First-principles data

formula & symmetry & functional & result \\
\hline
KCuCr2S4 & C2 & r2SCAN & maximum spin polarization of the current over all directions 0.0 %; maximum altermagnetic spin splitting 0.00 eV; mean altermagnetic band splitting 0.000 eV; altermagnetic (AM) stabilisation energy ΔE = min(E_non-AM) − min(EAM) -1.2 meV per magnetic atom \\
silver chromium thiophosphate & P2/c & r2SCAN & maximum spin polarization of the current over all directions 0.0 %; maximum altermagnetic spin splitting 0.00 eV; mean altermagnetic band splitting 0.000 eV \\
NaMn2CuAs2 & Pmmn & r2SCAN & maximum spin polarization of the current over all directions 0.0 %; maximum altermagnetic spin splitting 0.00 eV; mean altermagnetic band splitting 0.000 eV \\
YFeF6 & R-3 & r2SCAN+U & maximum spin polarization of the current over all directions 0.0 %; maximum altermagnetic spin splitting 0.00 eV; mean altermagnetic band splitting 0.000 eV \\